Q: What does r²SCAN give for Nb4Au2CN (space group P-3m1)?
A: The average volume per atom is 14.9 A^3/atom.

Task: estimate the r²SCAN result for Mn₃NbTa₂ (space group P4/mmm, tetragonal).
Answer: average interband dielectric loss factor ε″ over the 800–2500 nm band 12